{"formula": "La2Au4AgSn3", "sg": "P-4m2", "xc": "PBEsol", "mass density [g cm⁻³]": 10.97, "avg. NN distance rNN [angstrom]": 2.818, "a-axis length [angstrom]": 4.536, "c-axis lattice parameter [angstrom]": 11.25, "⟨d⟩ from the La site to its 16 NNs [angstrom]": 3.537}
{"formula": "TlInCl6", "sg": "C2", "case": "-2.4% biaxial strain in the (001) plane", "xc": "HSE06+BSE", "Eb^exc of the direct-exciton ground state [eV]": 1.314, "energy of the lowest optically active exciton [eV]": 2.789, "n(589 nm) with excitonic effects": 2.064}
{"formula": "LaZn3Al", "sg": "I4mm", "case": "-1.6% uniaxial strain along [110]", "xc": "PBEsol", "volume [Å³/atom]": 19}
{"formula": "La5SbBi4", "sg": "I4/m", "xc": "MACE-MPA-0 (machine-learned potential)", "C44 [GPa]": 22.48, "Poisson's ratio (Voigt–Reuss–Hill average)": 0.237, "isotropic aggregate VP [km s⁻¹]": 3.472, "transverse acoustic velocity vT in polycrystalline form [km s⁻¹]": 2.039, "Debye temperature derived from elastic moduli [K]": 202.2}